First-principles data

Sr3Au4Cu2 (space group C2/m, No. 12), neutral O in an interstitial position, 27-atom simulation cell | r2SCAN+rVV10 | DOS within ~0.4 eV of E_F: 0.324 states/eV per atom
Mg6Ga2N (111) (space group Fm-3m, No. 225), film thickness 19.8 Å | rev-vdW-DF2 (remark: doubtful: it includes the strain energy of another functional's geometry) | surface formation energy: 0.73 J m-2
AuAg2In (space group P-3m1, No. 164) | PET-OMat-S (machine-learned potential) | incompressibility: 76 GPa
FeSb2Se4 (space group P-1, No. 2), Br-on-Se substitution (site 2 of 4), 1 in every 16 substituted | GGA-PBEsol (remark: not the ground state; doubtful: the cells may differ in a second way, such as a distortion that only some of them made, so their differences needn't come from the stated change) | energy of substitution: -0.51 eV
LaVO4 (space group P21/c), Cd substituting for V, 1 in 4 | r2SCAN+D3(BJ)-ATM | total spin magnetic moment of the cell: 3 Bohr magnetons | largest atomic spin magnetic moment: 1.015 Bohr magnetons
SrCaSCl2 (space group P2/m, No. 10) | LDA | formation energy: -2.50 eV atom⁻¹
Ir2Ni, (001) film, slab thickness ca. 12 Å, Miller indices {110} in the underlying cubic lattice, Cu substitution at the outermost Ir positions | LDA | work function φ: 4.74 eV
In2SeS (space group P3m1, No. 156), As-on-Se substitution (site 2 of 3), 1 in every 9 substituted | SCAN+rVV10 (remark: doubtful: it includes the strain energy of another functional's geometry) | energy of substitution: 1.90 eV
CsBrClF (space group P63mc) | HSE | theoretical density: 2.802 g/cc | average distance from each atom to its closest neighbor: 2.356 Å | cell parameter a: 5.085 Å | lattice parameter c: 14.14 Å | average F nearest-neighbor distance: 2.069 Å | average Cl nearest-neighbor distance: 2.283 Å
Ti4NiAl7 (space group Immm, No. 71), neutral Al monovacancy (next to 6 Al, 2 Ni and 4 Ti), vs. pure elements, 36 atoms/cell | HSE (remark: doubtful: it includes the strain energy of another functional's geometry) | energy of formation: 2.94 eV
VOF (space group P41212), (001) surface, 9.1 Å film | GGA-PBEsol | work function φ: 3.44 eV
BaZn3P3 (space group Pm-3n), Cd substituting for Zn, 1 in 12 | r2SCAN+SOC (remark: doubtful: it includes the strain energy of another functional's geometry) | energy of substitution: 0.61 eV
B5SbAs4 (space group R3m) | PET-OMat-S (machine-learned potential) | cell volume per atom: 14.9 Å3/atom
Pb8Se5Te3 (space group C2/m), Sb substituting for Te (site 1 of 2), 1 in 9 | GGA-PBEsol | theoretical HOMO-LUMO gap: 0.000 eV
BaVAs2O8 (100) (space group C2/m, No. 12), film thickness 4.1 Å | r²SCAN | net magnetic moment μ: 0.08 μB/atom
Mn2CoAl (space group F-43m, No. 216), Re-on-Co substitution, 1 in every 8 substituted | GGA-PBEsol (remark: doubtful) | total spin magnetic moment of the cell: 14.03 Bohr magnetons | largest atomic spin magnetic moment: 2.484 Bohr magnetons
Cs3Na3As2 (space group R-3m, No. 166), neutral Na monovacancy, 32-atom simulation cell | HSE (remark: doubtful) | theoretical largest E_g near the Fermi energy: 0.382 eV | theoretical HOMO-LUMO gap: 0.382 eV
AgAt (space group F-43m), (110) surface, 9.4 Å film | r²SCAN | surface formation energy: 0.10 J m-2
SrMgAg, (100) film, with a thickness of about 9 Å, orientation given in the ordered crystal's own axes | BLYP | work function φ: 2.69 eV
rock-salt ZrN (space group Fm-3m), O substituting for N, 1 in 16 | GGA-PBEsol | energy of substitution: -1.42 eV
stannite-type Cu2HgGeS4 (100), film thickness 10.9 Å | GGA-PBEsol | surface formation energy: 0.75 J m-2
Mg2InRu3Co6C3 (space group C2/m, No. 12) | r²SCAN | net magnetic moment μ: 0.35 μB/atom
WCo2Pt (space group Cmcm, No. 63) | LAK (remark: doubtful: it includes the strain energy of another functional's geometry) | formation energy: 0.18 eV atom⁻¹
Ta8Ru (110) (space group I4/mmm, No. 139), film thickness 13.8 Å | GGA-PBEsol | work function φ: 4.89 eV